Calculated properties

the reaction Ru(acac)3* → Ru(CH3C(O)CC(CH3)O)(acac)2* + H* on Al-terminated RuAl(100) precovered with 2.5 CH3 per nm² (1.61 nm² cell, acac: acetylacetonate) was studied in RPBE//rev-vdW-DF2 (remark: any barrier to entering the layer is left out), where its energy of the transition state relative to the gas-phase reactant equals 1.97 eV.
Within HSE, a substitutional chromium impurity at the silicon site in disilicon dinitride oxide (Cmc21, #36) (defect charge -1, electron spin 3/2, point symmetry ~C1) is found to have a net spin on all the Cr atoms of 2.76 electrons, a net spin on all the N atoms of 0.10 electrons, a net spin on all the O atoms of 0.07 electrons and a net spin on all the Si atoms of 0.06 electrons.
Within r2SCAN+rVV10, the band of the symmetric Si-O stretch of O bonded to two Si (mixed with the Si-C stretch of CH2 bonded to C and Si; skeletal bend at Si bonded to C and three O; one mode per cell) at the reacting site after the step O-H* + Si(nPr)(OMe)3 → O-Si(nPr)(OMe)2* + MeOH on Q³ α-cristobalite SiO2(101) surface (4.9 SiOH nm⁻²) (supercell cross-section 1.6 nm²) (remark: the product may have lower forms) is found to have a mean length of the stretching bonds of 1.615 Å and a Cartesian force constant between the bond's two atoms (along the bond) of 26.3 eV/Å².
Within rev-vdW-DF2//r2SCAN+rVV10, the reaction In* + 3 F* + 3 Hdmae(g) → In vacancy + In(dmae)3(g) + 3 HF(g) (dmae = 2-dimethylaminoethoxide) at a top In atom (originally bonded to 3 O and 3 F) on fluorinated bixbyite In2O3(111), with 3.4 F per nm² (1.78 nm² cell) (remark: r2SCAN+rVV10 missed its lab check on which materials etch) is found to have an overall reaction energy per atom removed of 4.81 eV.
the aqueous complexation reaction [Ge(OH)6]²⁻ + C2H5NO2 = [Ge(C2H3NO2)(OH)4]²⁻ + 2 H2O (ligand, in any protonation state: acetohydroxamate) was studied in ωB97M-V/SMD//B3LYP-D4 with 12 explicit outer waters (remark: not checked against measurements, and ωB97M-V/SMD's mean absolute error on binding constants is 2.5 log units), where its log10 of the equilibrium constant at 25 °C equals 7.0 and its standard Gibbs energy of reaction at 25 °C equals -39.7 kJ/mol.
Within r2SCAN ΔSCF, an In atom (with a share of the trapped electrons; neighbours O at 2.07, 2.12 and 2.17 Å; nearest metal In at 2.77 Å; 1.47 Å from the defect) at an O vacancy with one H 2.6 Å away (charge -1; as H on metal; the missing O was bonded to 3 In; the metals nearest to the vacant site are In at 1.5 Å, In at 2.0 Å, In at 2.3 Å, Ga at 3.1 Å and Zn at 3.2 Å) in amorphous 2:3:1 indium-gallium-zinc oxide (remark: not checked against measurements; a learned potential made the glass; metals trap two of the electrons, and in HSE06 such forms are almost never as stable as charge +1; without the cell's charged background, about 0.2 eV higher per unit of positive charge) is found to have a core-level In 3d binding-energy shift (relative to its element's mean in the defect-free film) of -0.65 eV.
Within harmonic transition-state theory on RPBE//rev-vdW-DF2, the loss of one H atom from adsorbed HCOOH to the Ru(0001) surface, leaving HCOO* and H*, at an oxygen precoverage of 5.9 atoms per nm² (cell cross-section 1.02 nm^2) is found to have a log10 of the forward rate constant in s⁻¹ (200 °C) of 8.1, a log10 of the forward rate constant in s⁻¹ (300 °C) of 9.0, a log10 of the forward rate constant in s⁻¹ (400 °C) of 9.7 and a log10 of the backward rate constant in s⁻¹ (300 °C, per site at unit coverages) of 6.6.
Within PBEsol on r2SCAN+rVV10 geometries, aluminum- and vanadium-doped TiO2 anatase (1 Al and 1 V in place of titanium in 16 formula units) (zero-stress geometry in Pm, lowest-energy atomic arrangement found, directions of the perfect anatase cell, taking a ≤ b) (remark: not checked against measurements) is found to have a mean Born effective charge of Ti along a of 6.50 e, a mean Born effective charge of Ti along b of 6.39 e, a mean Born effective charge of Ti along c of 5.67 e, a mean Born effective charge of Al along a of 4.39 e, a mean Born effective charge of Al along b of 3.66 e and a mean Born effective charge of Al along c of 3.38 e.
Ga at the coincidence interface of Mo(110) with Ru(0001) (one solute atom per 1.05 nm², matched at 15:16 surface cells, rotated by 24.7°, Ru strained by 3% and 0.9%) was studied in RPBE (remark: the same calculation in r2SCAN missed its lab check; an idealized interface, with no sites tried inside the Ru), where its Rice-Wang change in the work of separation per solute atom (negative if embrittling) (solute on the Mo fracture surface) equals -0.78 eV.
Within ωB97M-V//ωB97X-D3(BJ), the product complex of the gas-phase protolysis TaH3Cp2 + N2H4 → TaH3(NH2NH)Cp + CpH (S = 0) (remark: not checked against measurements) is found to have an enthalpy at 298 K relative to the separated reactants of 65.1 kJ/mol.
Within rev-vdW-DF2, SiN(CH3)2(ads) on the mixed Ni–Si termination of NiSi(010) (unit cell edges b < a < c) (remark: this method missed its lab check) is found to have a formation energy (against CH4(g), NH3(g), SiH4(g) and H2(g)) of 0.10 eV.
Within RPBE//r2SCAN+rVV10, the reaction NH3(g) + CH3* → NH2* + CH4(g) (exchange with a surface group; the molecule's H atom bonds to the surface group's C atom, and the rest of the molecule stays on the surface) at a surface Ga atom on otherwise uncovered (10-10) surface of In0.25Ga0.75N (H on an adjacent N, 1.39 nm² surface cell) (remark: not checked against measurements; a higher saddle may lie on the way; one random arrangement of the alloy; the barrier may be largely the molecule's release from another site; the saddle covers only a later part of the step) is found to have an activation barrier (from the adsorbed state) of 1.55 eV and a transition-state energy (relative to the separated reactants) of 0.61 eV.